Simulation summary

bare Cu(111) versus 4H-SiC(0001), with one OH on each top Si atom, initial uptake of tetrakis(ethylmethylamido)hafnium with no inhibitor, P_prec = 10 Pa by transition-state theory on rev-vdW-DF2//r²SCAN+rVV10 (no better than guessing on published processes) (remark: this method missed its lab check on sticking probabilities; first steps on ideal surfaces, not a film's selectivity; this approach missed its lab check on selectivity; uptake on Cu(111) may be too high) -> decimal log of the ratio of uptake rates on Cu(111) and on OH-terminated SiC at 150 °C 1.5, decimal log of the ratio of uptake rates on Cu(111) and on OH-terminated SiC at 250 °C 2.2, decimal log of the ratio of uptake rates on Cu(111) and on OH-terminated SiC at 350 °C 1.9